Calculated properties

V3GaN (space group Cmcm, no. 63), neutral Vac_{N}, 30 atoms per supercell, pure elements as reference
functional: PET-OMAD-S (machine-learned potential)
E_f: 4.01 eV

InGa3N4 (space group Pmm2, no. 25), neutral Ga_{In}, 32 atoms per supercell, pure elements as reference
functional: MS2
remark: doubtful: it includes the strain energy of another functional's geometry
E_f: -1.23 eV

TaW6Al (space group P4/mmm, no. 123), neutral V_{W} (site 1 of 3), 32 atoms per supercell, pure elements as reference
functional: r2SCAN+rVV10
E_f: 2.70 eV

VCuAl (space group I4mm, no. 107), neutral Vac_{V}, 27 atoms per supercell, pure elements as reference
functional: OFR2
remark: doubtful: it includes the strain energy of another functional's geometry
E_f: 1.77 eV

Cd3HgZn4S8 (space group Pm, no. 6), neutral V_{Cd} (site 1 of 3), 32 atoms per supercell, pure elements as reference
functional: r²SCAN
E_f: 4.12 eV

Ca2La2Ru (space group P4/mmm), neutral C interstitial, 30-atom cell, from the pure elements
functional: SOGGA
remark: doubtful: it includes the strain energy of another functional's geometry
E_f: 0.01 eV

Ba2La2NiTe2O12 (space group R-3, no. 148), neutral V_{La}, 38 atoms per supercell, pure elements as reference
functional: r²SCAN
E_f: 14.07 eV

Pb4SnS5 (space group C2/m, no. 12), neutral Cu_{i}, 30 atoms per supercell, pure elements as reference
functional: LAK
remark: doubtful: it includes the strain energy of another functional's geometry
E_f: 2.19 eV

SrHOI (space group P6_3mc, no. 186), neutral O_{i}, 32 atoms per supercell, pure elements as reference
functional: HSE
E_f: 0.48 eV

Mg3Cd2Zn3O8 (space group P3m1, no. 156), neutral V_{O} (site 6 of 8), 64 atoms per supercell, pure elements as reference
functional: GGA-PBEsol
E_f: 3.97 eV

SnGe3 (space group R3m, no. 160), neutral V_{Ge} (site 4 of 6), in the germanium-rich limit, using a cell of 32 atoms
functional: HSE
remark: doubtful: it includes the strain energy of another functional's geometry
E_f: 2.78 eV

Sn2F3Cl (space group P2_13, no. 198), neutral V_{Cl}, 24 atoms per supercell, pure elements as reference
functional: rMS-RPBEl
remark: doubtful: it includes the strain energy of another functional's geometry
E_f: 3.08 eV

Cd3ZnS3Te (space group P3m1), neutral Zn-on-Te antisite, 32-atom cell, from the pure elements
functional: HSE
E_f: 2.55 eV

FrRb2TaTe4 (space group I-42m, no. 121), neutral V_{Ta}, 32 atoms per supercell, pure elements as reference
functional: GGA-PBEsol
E_f: 3.95 eV

AgSn2 (space group I4/mmm, no. 139), neutral Sn_{Ag}, in the silver-rich limit, using a cell of 27 atoms
functional: DFT-LDA
remark: doubtful: it includes the strain energy of another functional's geometry
E_f: -0.09 eV

Mo3Ag (space group Cmmm, no. 65), neutral V_{Ag}, in the molybdenum-rich limit, using a cell of 36 atoms
functional: GGA-PBEsol
E_f: 2.18 eV